H2(ads) → 2 H(ads) on Rh(111) with 11.9 preadsorbed F atoms per nm² (supercell area of 1.01 nm²) was studied in rev-vdW-DF2 (remark: the saddle has no imaginary mode on a rigid slab; the saddle is mainly another motion than the bond's breaking), where its r‡(H–H), breaking bond equals 1.89 Å, its total net Bader charge of the adsorbed species in the TS geometry equals 0.09 e and its ZPE correction to Ea,fwd equals -0.08 eV.